First-principles data

V (Im-3m), Co substituting for V, 1 in 32 | HSE06 | density of states within about 0.4 eV of the Fermi energy 1.141 states/eV per atom